* gaseous SbOCl3⁺, doublet, cation of: trichlorooxoantimony: ωB97X-D3(BJ) q_Hirshfeld(Sb) 0.80 e, q_Hirshfeld(O) -0.06 e, per-atom Cl Hirshfeld charge 0.09 e, integrated spin density on the Sb atom (Hirshfeld partitioning) 0.04, integrated spin density on the O atom (Hirshfeld partitioning) 0.95, Hirshfeld spin on each Cl 0.00
* gaseous SbI⁻, doublet, anion of: antimony monoiodide: ωB97X-D3(BJ) q_Hirshfeld(Sb) -0.60 e, q_Hirshfeld(I) -0.40 e, integrated spin density on the Sb atom (Hirshfeld partitioning) 0.93, integrated spin density on the I atom (Hirshfeld partitioning) 0.07
* gaseous SbOBr3⁻, doublet, anion of: tribromooxoantimony: ωB97X-D3(BJ) q_Hirshfeld(Sb) 0.42 e, q_Hirshfeld(O) -0.51 e, Hirshfeld q_min(Br) -0.32 e, Hirshfeld charge of the most positive bromine atom -0.27 e, integrated spin density on the Sb atom (Hirshfeld partitioning) 0.25, integrated spin density on the O atom (Hirshfeld partitioning) 0.12
* gaseous SbCl3(OH2)⁺, doublet, cation of: aquatrichloroantimony: ωB97X-D3(BJ) q_Hirshfeld(Sb) 0.69 e, Hirshfeld q_min(Cl) 0.01 e, Hirshfeld charge of the most positive chlorine atom 0.02 e, Hirshfeld charge on the aqua ligand 0.28 e, integrated spin density on the Sb atom (Hirshfeld partitioning) 0.42, lowest Hirshfeld spin population among the chlorine atoms 0.12